{"formula": "cubic PbCsI3", "xc": "DFT (PBE)", "hole mass (harmonic mean over directions) [m_e]": 0.150}
{"formula": "ordered GaSe0.75S0.25", "sg": "No. 156", "case": "[11-20]–[0001] shear strain: +2.4%", "xc": "DFT-LDA", "hole mass (harmonic mean over directions) [m_e]": 0.263}
{"formula": "LaCaNaI6", "sg": "No. 149", "xc": "AM05", "hole mass (harmonic mean over directions) [m_e]": 0.780}
{"formula": "CsF", "sg": "No. 225", "case": "in the TlF lattice", "xc": "DFT-LDA", "hole mass (harmonic mean over directions) [m_e]": 1.270}
{"formula": "NbLaBa2O6", "sg": "No. 12", "case": "under biaxial strain of -1% in the (100) plane", "xc": "DFT (PBE)", "remark": "doubtful", "hole mass (harmonic mean over directions) [m_e]": 2.117}
{"formula": "ordered NaBr0.75Cl0.25", "sg": "No. 221", "xc": "GLLB-SC", "hole mass (harmonic mean over directions) [m_e]": 1.276}
{"formula": "ordered WSe0.25S1.75", "sg": "No. 8", "case": "under biaxial strain of -2.4% in the (100) plane", "xc": "PBE+D3(BJ)", "hole mass (harmonic mean over directions) [m_e]": 0.777, "energy relative to the unstrained cell [meV/atom]": 19.98, "mean in-plane stress, positive in tension [GPa]": -7.709}
{"formula": "greenockite (CdS)", "case": "[11-20]–[0001] shear strain: +6.75%", "xc": "r2SCAN meta-GGA", "hole mass (harmonic mean over directions) [m_e]": 0.414, "energy relative to the unstrained cell [meV/atom]": 5.320, "shear stress [GPa]": 0.995, "measured": "unstrained CdS (P63mc): hole mass = 0.8 m_e (density-of-states)"}